crystal & symmetry & case & functional & remark & isotropic component of the boron-11 hyperfine interaction [MHz] & A_dip(¹¹B) (A∥ = A_iso + 2A_dip) [MHz] \\
\hline
h-BN & P6_3/mmc, No. 194 & pair made of a vacancy on the B sublattice and an O substitutional on N, at the measured lattice, charge -1, spin 1/2, about C2v symmetry, nucleus: B with 3 N at 1.43 to 1.45 Å, 3.77 Å from the atom with the most spin, mean of 2 alike & HSE06 & in a test radical the isotropic part was over 25% off the all-electron value & 1.87 & 0.53 \\